Simulation summary

Formula & Case & Theory & Remark & Binding energy (positive if bound) relative to interstitial H 5.2 Å into the β-Ga2O3 (Fermi level at mid-gap of β-Ga2O3) [eV] & Binding energy (positive if bound) relative to interstitial H 5.2 Å into the β-Ga2O3 (Fermi level at the CBM of β-Ga2O3) [eV] \\
\hline
N on O's site with added H near the interface of amorphous SiO2 on β-Ga2O3(-201) & 3.1 Å into the β-Ga2O3 from interface 1 & HSE06 & one site in one model; not checked against measurements & 0.52 & 0.22 \\